Simulation summary

Crystal; Symmetry; Case; Functional; Remark; Result
monoclinic zirconia; P21/c; strontium substituting for zirconium next to niobium substituting for zirconium, charge -2, spin 1/2, about C1 symmetry, nucleus: O with 1 Zr at 1.99 Å, 1 Nb at 2.01 Å and 1 Sr at 2.44 Å, 2.01 Å from the atom with the most spin; DD-PBE0 on HSE06 geometries; the sign means little, as η is near 1; electric quadrupole interaction constant eQV_zz/h of O-17 1.86 MHz
monoclinic hafnium oxide; P21/c; nitrogen substituting for oxygen next to calcium substituting for hafnium, charge +1, spin 1, on the O site with 3 Hf at a mean 2.08 Å, about C1 symmetry, nucleus: O with 3 Hf at 2.07 to 2.12 Å, 2.55 Å from the atom with the most spin; r2SCAN on HSE06 geometries; -; "electric quadrupole interaction constant eQV_zz/h of O-17 -0.89 MHz; local spin population from Voronoi analysis 0.068 electrons"
corundum (alumina); -; zinc substituting for aluminum next to carbon substituting for aluminum, charge +1, spin 1/2, about C1 symmetry, nucleus: O with 2 Al at 1.83 to 1.91 Å and 1 Zn at 1.94 Å, with the most spin; r2SCAN on HSE06 geometries; -; "electric quadrupole interaction constant eQV_zz/h of O-17 -11.2 MHz; local spin population from Voronoi analysis 0.676 electrons"